Simulation summary

hexagonal Ta<sub>4</sub>GeC<sub>2</sub>S [P-6m2] by r²SCAN → width of hyperbolic range 0.00 eV, mean interband ε2 from 800 to 2500 nm 40